PET-OMat-S+D3(BJ) (machine-learned potential) gives AsNb (space group #109) (+1.5% uniaxial deformation along [100]) a lowest optical phonon at the zone centre (negative if imaginary) of 148.9 cm⁻¹. DFT (PBE) predicts that ordered Ba0.5Ca0.5TiO3 (space group #99) (lattice fixed to that of BaSrTi2O6) (remark: without LO-TO splitting) has a highest zone-center phonon frequency of 713 cm-1. r2SCAN meta-GGA gives ordered Hf0.5Zr0.5GeO4 (space group #38) (lattice fixed to that of HfZrTi2O8) a mean distance to the nearest neighbour of 1.959 Å and a mean distance from the Ge site to its 4 nearest neighbours of 1.935 Å. r2SCAN meta-GGA gives NbW (space group #221) (16 GPa) (remark: without LO-TO splitting) a highest zone-center phonon frequency of 258 cm-1.